DFT results

Task: estimate the r2SCAN ΔSCF on r2SCAN+rVV10 geometries result for an O atom (in C4H12NO3Si; bonded to 2 O) of the adsorbed product of the step O-SiMe2(NMe2)* + O3 → O-SiMe(NMe2)(CH2-OOOH)* (earlier: SiMe2(NMe2)2 binds at O-H and loses NMe2 as HNMe2) on α-cristobalite SiO2(101) with 4.9 single silanols per nm² (coverage 0.61 per nm²) (remark: not checked against measurements; the product may have lower forms).
Answer: initial-state part of the O 1s shift (relative to O bonded to 2 O in gaseous O3) -4.66 eV

Task: estimate the r2SCAN ΔSCF on r2SCAN+rVV10 geometries result for an O atom (bonded to C, and to Al of the surface) of intact adsorbed MeCHO on OH-terminated amorphous Al$_2$O$_3$ (7.2 OH nm⁻²) (surface coverage 0.90 nm⁻²) (remark: not checked against measurements; one small patch, and a learned potential made the glass; the surface is metastable, as it has a lower form; at best metastable, as a reacted form is lower).
Answer: initial-state part of the O 1s shift (relative to O bonded to C in gaseous MeCHO) 1.82 eV